Compound & Case & Functional & Mean Sn-host bond distance (Sn in the 6th atomic layer) [Å] & Mean Sn–host bond length in the ninth atomic layer [Å] \\
\hline
Br-covered Si(001)-2×1 & neutral Sn atom on Si's site, 2.36 nm² cell & r²SCAN+rVV10 & 2.53 & 2.53 \\